Formula, Case, Method, Remark, IR intensity per cell with the field normal to the surface [km/mol]
a-SiO2 (4.1 OH/nm²), "band of the Si-O stretch of O bonded to Mo and Si (the lower in wavenumber of 2 such; one mode per cell) at the reacting site before the step O-H* + (O)2MoCl3* → (O)3MoCl2* + HCl (earlier: MoCl5 binds at O-H and loses Cl as HCl, then the grafted group loses Cl as HCl to another O-H), A_cell = 1.5 nm²", PBEsol, "not checked against measurements; one small patch, and a learned potential made the glass; less sure, as it couples to atoms that were held", 16